First-principles data

At the r2SCAN+U shifted to the HSE06 gap level, orthorhombic Ca1 Cr1 Mg14 O16 (No. 47) shows a refractive index at 589 nm (along a) of 1.82, a refractive index at 589 nm (along b) of 1.74 and a refractive index at 589 nm (along c) of 1.74.
At the DFT (r2SCAN) level, hexagonal Cu1 P2 Pt1 Sr2 (No. 187) shows a mean Bader charge (Sr) of 1.43 e, a mean Bader charge (Pt) of -0.88 e, a mean Bader charge (Cu) of -0.06 e and a mean Bader charge (P) of -0.96 e.
According to DFT (r2SCAN), tetragonal Ca1 Mg1 Pd2 (No. 123) has an interband ε2 (0.5 eV) of 43, an interband ε2 (0.75 eV) of 42, an interband ε2 (1 eV) of 20, an interband ε2 (1.25 eV) of 10, an interband ε2 (1.5 eV) of 7.5 and an interband ε2 (2 eV) of 10.
According to DFT (r2SCAN), monoclinic Bi2 Dy1 Na3 S6 (No. 12) has a nearest neighbours (Dy–S) of 2.76 Å, a nearest neighbours (Bi–S) of 2.82 Å and a nearest neighbours (Na–S) of 2.90 Å.
At the DFT (r2SCAN) level, monoclinic Ag1 Fe2 N3 Sr2 (No. 15) shows a distance to the next valence band of its spin of 0.01 eV.
At the DFT (r2SCAN) level, Sc2Pd8Si (Immm) shows an absorption of a small sphere in water (400 to 700 nm) of 13 μm²/μm³ and an absorption of a small sphere in water (700 to 1350 nm) of 5.5 μm²/μm³.
According to DFT (r2SCAN), monoclinic La2 Pd2 Zn3 (No. 12) has a width of hyperbolic range of 0.00 eV and a mean interband ε2 from 800 to 2500 nm of 40.
At the DFT (r2SCAN) level, tetragonal Ga3 Pt12 W1 (No. 123) shows a mean Bader basin volume (W) of 12.3 Å³, a mean Bader basin volume (Pt) of 16.4 Å³ and a mean Bader basin volume (Ga) of 10.5 Å³.
According to DFT (r2SCAN), hexagonal Mg2 Ru1 Sn1 (No. 194) has a nearest neighbours (Ru–Sn) of 2.62 Å and a nearest neighbours (Mg–Ru) of 2.82 Å.
According to r2SCAN+rVV10, monoclinic C<sub>16</sub>H<sub>14</sub>CuN<sub>8</sub> (No. 14) has a nearest neighbours (C–H) of 1.08 Å, a nearest neighbours (C–N) of 1.34 Å and a nearest neighbours (Cu–N) of 1.95 Å.
At the DFT (r2SCAN) level, KAu4Sn6 (Fddd) shows a calculated band gap of 0.00 eV.
At the DFT (r2SCAN) level, NaLiRhO3 (C2/m) shows a magnetic moment of 0.17 μB/atom.